DFT results

| Compound | Symmetry | System | Theory | Remark | Electron affinity [eV] | measured |
|---|---|---|---|---|---|---|
| KPr(SO4)2(010) | P-1 | O-terminated, with O and K beneath, from the bulk band edges | DFT (r2SCAN) | 4f levels left out | 1.3 | - |
| BaSrAuAs(331) | F-43m | terminated by half a plane of Au, with Ba beneath, from the bulk band edges | r²SCAN+rVV10 | - | 2.4 | - |
| Ba2Mg12Sn7(11-20) | P-3 | terminated by half a plane of Ba2Sn, with Mg beneath, from the bulk band edges | hybrid DFT (HSE06) | - | 3.0 | - |
| Cu3PSe3S(010) | Cm | CuPSeS-terminated, with CuSe beneath, from the bulk band edges | DFT (r2SCAN) | - | 5.2 | - |
| MgZnMnF6(10-11) | P-31c | F-terminated, with F and Zn beneath, from the bulk band edges | hybrid DFT (HSE06) | - | 2.1 | - |
| Mg2(BO3)F(111) | Pnma | Mg-terminated, with OF beneath, from the bulk band edges | hybrid DFT (HSE06) | - | 0.0 | - |
| wurtzite gallium mononitride(11-20) | - | GaN-terminated, with GaN beneath, from the bulk band edges | DFT (r2SCAN) | - | 3.7 | GaN (P63mc): electron affinity = 4 eV |
| Pb4Zr3TiO12 | Pm | (010) surface, ending in half a plane of O over PbTiO, from the bulk band edges | hybrid DFT (HSE06) | - | 3.0 | - |
| Mg3Se2S(010) | Cc | Mg2Se2-terminated, with Mg2SeS beneath, from the bulk band edges | hybrid DFT (HSE06) | - | 3.1 | - |
| TlGdTe2(0001) | R-3m | terminated by half a plane of Tl, with Te beneath, from the bulk band edges | hybrid DFT (HSE06) | - | 2.5 | - |
| SrMgSi | Pnma | (101) surface, ending in SrSi over Sr, from the bulk band edges | hybrid DFT (HSE06) | - | 2.2 | - |
| Ba2FeO4 | P21/c | (011) surface, ending in O over BaO2, from the bulk band edges | hybrid DFT (HSE06) | - | 2.6 | - |